Task: estimate the r2SCAN result for tetragonal Ba$_2$IrO$_4$ in I4/mmm (ε$_{biax}$ = +1% in the (001) plane).
Answer: mean atomic volume 15.6 A^3/atom

Q: What does PBEsol give for hexagonal CoNi$_3$ in P$\bar{6}$m2 (ε$_{biax}$ = +1% in the (0001) plane)?
A: The magnetic moment is 0.88 μB/atom.
Measurements on unstrained Co0.25Ni0.75 (alloy, fcc, Fm-3m) find a saturation moment per atom of 0.876 μB (298 K).

Q: What does LAK give for Pb3GeO in Pm-3m (remark: doubtful)?
A: The density of electronic states g(E) within roughly 0.2 eV on either side of the Fermi level is 0.232 states/eV per atom.

Q: What does HSE06 give for SnNb2O6 in C2/c (+3% biaxial strain in the (001) plane)?
A: The computed lowest direct bandgap is 2.793 eV.